Simulation summary

Within r2SCAN+rVV10 shifted to the HSE06 gap, Ca3TeS2 (space group Immm) is found to have a refractive index n_a at 589 nm of 2.40, a refractive index along the b axis at 589 nm of 2.37 and a n (E ∥ c, λ = 589 nm) of 2.38. C20H28CoN4O12 (space group P-1) was studied in r2SCAN+rVV10 shifted to the HSE06 gap, where its refractive index (589 nm, 13° from c) equals 1.48, its index of refraction at 32° to the a-axis for a wavelength of 589 nm equals 1.78 and its RI at 589 nm (vibration direction 20° from b) equals 1.84.